PBEsol predicts that Ni substituting for Pt in SrPt2GaAl in I-4m2 (1 in 10) has an energy of substitution of 1.33 eV.
r2SCAN gives CuNaPRb in P21/m a bulk modulus K of 19 GPa.
r2SCAN gives a neutral nitrogen interstitial (N_i) in dihafnium nitride (Hf2N) in Pnnm (24-site supercell, μ_N at the N-rich limit) (remark: doubtful) an energy of formation of -3.26 eV.
PBEsol predicts that the (11-20) surface of MnCu3Al6 in P3m1 (4.1 Å film) has a surface energy of 1.44 J/m².
PET-OMAD-S (machine-learned potential) predicts that the (1 0 0) facet of AlSi2Zr2 in Immm (thickness t = 5.8 Å) has a surface energy of 1.85 J/m².
MS-PBEl predicts that Ga2Ni4SrY2 in C2/m has an average DOS within approximately ±0.4 eV of the Fermi level of 0.639 states/eV per atom.
LDA predicts that the (1 0 0) facet of Cl4CsH2Rb in I422 (thickness t = 14.3 Å) has an EA of 2.24 eV.
PBEsol predicts that zirconium at the vanadium position (Zr_V) in paramontroseite vanadium dioxide (1-in-8 replacement) has an average DOS within approximately ±0.4 eV of the Fermi level of 0.518 states/eV per atom, a spin polarisation in the vicinity of the Fermi level of 90.69 %, a net spin magnetization integrated over the cell of 7 μ_B and a highest spin moment of any atom of 0.894 μ_B.
HSE06 predicts that the (11-20) facet of KLuO2 in R-3m (thickness t = 8.4 Å) has a calculated band gap E_g of 3.22 eV.
AM05 predicts that AlAs2Ga2N in P3m1 has an average DOS within approximately ±0.4 eV of the Fermi level of 0.089 states/eV per atom.
HSE06 gives a slab model of the (11-20) surface of Cu3Sr (about 10 Å thick, with silver in place of the outermost copper) a work function φ of 3.25 eV.
SOGGA gives antimony at the germanium position (Sb_Ge) in GeSiTa2V2 in P4mm (1-in-4 replacement) (remark: doubtful: it includes the strain energy of another functional's geometry) an energy of substitution of 1.76 eV.
mBEEF predicts that the (11-20) facet of MgS2Sc in R-3m (thickness t = 5.4 Å) has an average DOS within approximately ±0.2 eV of the Fermi level of 0.603 states/eV per atom.
PET-OMat-S (machine-learned potential) gives Cs2AgCuBr6 in I4/mmm an isotropic shear modulus μ (Hill approximation) of 5.56 GPa, a Young's modulus (Voigt–Reuss–Hill average) of 14.29 GPa, a c11 of 23.44 GPa, a c12 of 11.12 GPa, a c13 of 3.89 GPa and a c33 of 17.66 GPa.
HISS predicts that the (0001) facet of NOZr3 in R-3 (thickness t = 20.8 Å) has an average DOS within approximately ±0.2 eV of the Fermi level of 0.361 states/eV per atom.
PBEsol gives O substituting for F (site 1 of 5) in NaHf2VF11 in C2/m (1 in 22) a net spin magnetization integrated over the cell of 5 μ_B and a highest spin moment of any atom of 1.990 μ_B.